Calculations on NaLuS2(0001) [R-3m]/YF3(101) [Pnma] with r2SCAN+rVV10 with HSE06 band edges yield a barrier height for holes going from NaLuS2 to YF3 of 6.18 eV and a barrier height for electrons going from YF3 to NaLuS2 of -0.883 eV.

Calculations on Ta3N5(001) [Cmcm]/InSe(0001) [R3m] with r2SCAN+rVV10 with HSE06 band edges yield a barrier height for holes going from Ta3N5 to InSe of 0.663 eV and a barrier height for electrons going from InSe to Ta3N5 of 1.77 eV.

Calculations on Pca21 PtGeSe(010) on P-4m2 CdZnTe2(001) [zincblende (100)] with r2SCAN+rVV10 with HSE06 band edges yield a barrier height for holes going from PtGeSe to CdZnTe2 of 0.0154 eV and a barrier height for electrons going from CdZnTe2 to PtGeSe of -0.616 eV.

With r2SCAN+rVV10 with HSE06 band edges, we obtain for C2/m As2Te3(001) on Pnma SnS(100) a barrier height for holes going from As2Te3 to SnS of 0.0300 eV and a barrier height for electrons going from SnS to As2Te3 of -0.534 eV.

Calculations on CaNb2O6(110) [Pbcn]/CaHBr(001) [P4/nmm] with r2SCAN+rVV10 with HSE06 band edges yield a barrier height for holes going from CaNb2O6 to CaHBr of -1.25 eV and a barrier height for electrons going from CaHBr to CaNb2O6 of -1.12 eV.

Calculations on Ge(100) [Fd-3m]/ZrSe3(001) [P2_1/m] with r2SCAN+rVV10 with HSE06 band edges yield a barrier height for holes going from Ge to ZrSe3 of 0.799 eV and a barrier height for electrons going from ZrSe3 to Ge of 0.523 eV.

With r2SCAN+rVV10 with HSE06 band edges, we obtain for R-3m BaGeF6(01-12) on I4/mmm Li2CN2(101) a barrier height for holes going from BaGeF6 to Li2CN2 of -5.17 eV and a barrier height for electrons going from Li2CN2 to BaGeF6 of -1.53 eV.

Calculations on P63mc CdSe(11-20) on Pnma Ca2Si(001) with r2SCAN+rVV10 with HSE06 band edges yield a barrier height for holes going from CdSe to Ca2Si of -1.87 eV and a barrier height for electrons going from Ca2Si to CdSe of -1.09 eV.

Calculations on CdS(110) [F-43m]/SrO2(001) [I4/mmm] with r2SCAN+rVV10 with HSE06 band edges yield a barrier height for holes going from CdS to SrO2 of 0.0638 eV and a barrier height for electrons going from SrO2 to CdS of -2.53 eV.

With r2SCAN+rVV10 with HSE06 band edges, we obtain for Fd-3m Y2Ti2O7(100) on P21/m Zn3Mo2O9(10-2) a barrier height for holes going from Y2Ti2O7 to Zn3Mo2O9 of 0.0694 eV and a barrier height for electrons going from Zn3Mo2O9 to Y2Ti2O7 of 0.166 eV.

With r2SCAN+rVV10 with HSE06 band edges, we obtain for Lu2Si2O7(010) [C2/m]/GeO2(100) [P4_2/mnm], coincidence cell 2 a barrier height for holes going from Lu2Si2O7 to GeO2 of 2.46 eV and a barrier height for electrons going from GeO2 to Lu2Si2O7 of 5.44 eV.

With r2SCAN+rVV10 with HSE06 band edges, we obtain for Cu2O(110) [Pn-3m]/RbH(110) [Fm-3m] a barrier height for holes going from Cu2O to RbH of 1.29 eV and a barrier height for electrons going from RbH to Cu2O of -0.659 eV.

Calculations on SrGeO3(11-1) [C2/c]/LiCl(100) [Fm-3m] with r2SCAN+rVV10 with HSE06 band edges yield a barrier height for holes going from SrGeO3 to LiCl of -0.219 eV and a barrier height for electrons going from LiCl to SrGeO3 of -2.84 eV.

Calculations on Si3Ge(110) [P-4m2] [diamond structure (100)]/Ba3W2O9(11-23) [R-3c] with r2SCAN+rVV10 with HSE06 band edges yield a barrier height for holes going from Si3Ge to Ba3W2O9 of 3.98 eV and a barrier height for electrons going from Ba3W2O9 to Si3Ge of -0.115 eV.

Calculations on Ar(100) [Fm-3m]/Si3N4(10-10) [P6_3/m], coincidence cell 2 with r2SCAN+rVV10 with HSE06 band edges yield a barrier height for holes going from Ar to Si3N4 of -3.63 eV and a barrier height for electrons going from Si3N4 to Ar of 0.989 eV.

Calculations on CaF2(111) [Fm-3m]/Bi2O2Se(101) [I4/mmm] with r2SCAN+rVV10 with HSE06 band edges yield a barrier height for holes going from CaF2 to Bi2O2Se of -5.07 eV and a barrier height for electrons going from Bi2O2Se to CaF2 of 3.47 eV.

With r2SCAN+rVV10 with HSE06 band edges, we obtain for GeTe(100) [Fm-3m]/MgWO4(010) [P2/c] a barrier height for holes going from GeTe to MgWO4 of 3.53 eV and a barrier height for electrons going from MgWO4 to GeTe of -1.01 eV.

With r2SCAN+rVV10 with HSE06 band edges, we obtain for InGaP2(100) [P-4m2] [zincblende (110)]/CsCl(110) [Pm-3m] a barrier height for holes going from InGaP2 to CsCl of 3.14 eV and a barrier height for electrons going from CsCl to InGaP2 of -1.67 eV.

With r2SCAN+rVV10 with HSE06 band edges, we obtain for TlBr(110) [Pm-3m]/Ge(110) [Fd-3m] a barrier height for holes going from TlBr to Ge of -2.17 eV and a barrier height for electrons going from Ge to TlBr of -0.991 eV.

Calculations on Bi2OS2(001) [P4/nmm]/Ba2SnO4(001) [I4/mmm], coincidence cell 2 with r2SCAN+rVV10 with HSE06 band edges yield a barrier height for holes going from Bi2OS2 to Ba2SnO4 of 0.0919 eV and a barrier height for electrons going from Ba2SnO4 to Bi2OS2 of -3.39 eV.

With r2SCAN+rVV10 with HSE06 band edges, we obtain for Ba3V2O8(0001) [R-3m]/Rb2O(111) [Fm-3m] a barrier height for holes going from Ba3V2O8 to Rb2O of -1.41 eV and a barrier height for electrons going from Rb2O to Ba3V2O8 of 1.18 eV.

Calculations on BaCu2Se2(001) [Pnma]/CaIn2P2(10-12) [P6_3/mmc] with r2SCAN+rVV10 with HSE06 band edges yield a barrier height for holes going from BaCu2Se2 to CaIn2P2 of -0.621 eV and a barrier height for electrons going from CaIn2P2 to BaCu2Se2 of -0.0722 eV.

Calculations on CdBr2(0001) [P6_3mc] [4H polytype]/TlInSe2(110) [I4/mcm], coincidence cell 2 with r2SCAN+rVV10 with HSE06 band edges yield a barrier height for holes going from CdBr2 to TlInSe2 of -3.29 eV and a barrier height for electrons going from TlInSe2 to CdBr2 of -0.348 eV.

With r2SCAN+rVV10 with HSE06 band edges, we obtain for P4/nmm SnO(001) on Aem2 Bi2TeO5(100) a barrier height for holes going from SnO to Bi2TeO5 of 2.18 eV and a barrier height for electrons going from Bi2TeO5 to SnO of -0.666 eV.

With r2SCAN+rVV10 with HSE06 band edges, we obtain for P63/mmc WSe2(0001) on P63mc MgTe(10-10) a barrier height for holes going from WSe2 to MgTe of 0.552 eV and a barrier height for electrons going from MgTe to WSe2 of -1.15 eV.

Calculations on Sr2Si(001) [Pnma]/GaAs(100) [F-43m] with r2SCAN+rVV10 with HSE06 band edges yield a barrier height for holes going from Sr2Si to GaAs of 0.0879 eV and a barrier height for electrons going from GaAs to Sr2Si of -0.426 eV.

Calculations on CaSnO3(001) [Pnma]/Si(100) [Fd-3m], coincidence cell 4 with r2SCAN+rVV10 with HSE06 band edges yield a barrier height for holes going from CaSnO3 to Si of -3.39 eV and a barrier height for electrons going from Si to CaSnO3 of -0.295 eV.

With r2SCAN+rVV10 with HSE06 band edges, we obtain for YOF(0001) [R-3m]/KLuS2(0001) [R-3m] a barrier height for holes going from YOF to KLuS2 of -4.60 eV and a barrier height for electrons going from KLuS2 to YOF of -1.22 eV.

Calculations on BaCu4S3(010) [Cmcm]/CuGaS2(110) [I-42d] with r2SCAN+rVV10 with HSE06 band edges yield a barrier height for holes going from BaCu4S3 to CuGaS2 of 0.330 eV and a barrier height for electrons going from CuGaS2 to BaCu4S3 of -0.987 eV.

With r2SCAN+rVV10 with HSE06 band edges, we obtain for WS2(0001) [P6_3/mmc]/CaSc2O4(100) [Pnma] a barrier height for holes going from WS2 to CaSc2O4 of 0.352 eV and a barrier height for electrons going from CaSc2O4 to WS2 of -3.34 eV.

Calculations on Cm AlGa3N4(010) [wurtzite (11-20)] on P-43m Cu3VS4(100) with r2SCAN+rVV10 with HSE06 band edges yield a barrier height for holes going from AlGa3N4 to Cu3VS4 of -0.115 eV and a barrier height for electrons going from Cu3VS4 to AlGa3N4 of 1.62 eV.

With r2SCAN+rVV10 with HSE06 band edges, we obtain for NbFeSb(110) [F-43m]/Ca3BiN(110) [Pm-3m] a barrier height for holes going from NbFeSb to Ca3BiN of -0.399 eV and a barrier height for electrons going from Ca3BiN to NbFeSb of 0.149 eV.